cubic CrFeSi (space group F$\bar{4}$3m); r²SCAN; mean atomic volume: 12.5 A^3/atom
hexagonal CaNi$_3$Si$_2$ (space group P6/mmm), Ni$_{Si}^{0}$, 36-atom cell, from the pure elements; HSE06 (remark: doubtful: it includes the strain energy of another functional's geometry); formation energy: 1.29 eV
orthorhombic MoMn$_2$B$_4$ (space group Immm), V$_{B}^{0}$ (3-fold site), 35-atom cell, from the pure elements; HSE06 (remark: doubtful: it includes the strain energy of another functional's geometry); formation energy: 0.15 eV
triclinic ordered SiSe$_{0.75}$S$_{0.25}$ (space group P1); rev-vdW-DF2; mean atomic volume: 23.7 A^3/atom
cubic CdO (001) surface (space group Pm$\bar{3}$n), 11.4 Å film; r²SCAN; ionization potential (IP): 5.51 eV
monoclinic Ba$_2$CN$_2$Br$_2$ (space group C2/m), Br$_{i}^{0}$, 28-atom cell; LDA; M$_{tot}$ per cell: 0.993 μB; maximum atom-resolved spin moment: 0.101 μB
monoclinic ordered WS$_{1.5}$Te$_{0.5}$ (space group C2/m), sheet, 4 layers; r2SCAN+D3(BJ); hole eff. mass (directional harmonic avg.): 0.682 mₑ
monoclinic RuRhFe$_2$P$_4$ (space group Pm); PBEsol; formation energy: -0.73 eV atom⁻¹
SrCaSn (space group F-43m), (110) surface, 16.3 Å film; HSE06; theoretical lowest direct bandgap: 0.867 eV
Hf$_2$TiS$_6$, S$_{Hf}^{0}$ in a sheet, 36-atom cell, from the pure elements; r²SCAN; formation energy: 6.80 eV
orthorhombic Ba$_4$PdZn$_3$ (space group Pmm2), V$_{Zn}^{0}$ (site 2 of 3), 32-atom cell; r²SCAN; DOS within ~0.4 eV of E$_F$: 0.860 states/eV per atom
trigonal Zr$_3$Ta$_3$Al$_2$C$_4$ (space group P3m1), Zn$_{Al}$ (next to 6 Al, 3 Ta and 3 Zr), 1 in 6; HSE06; DOS within ~0.4 eV of E$_F$: 0.274 states/eV per atom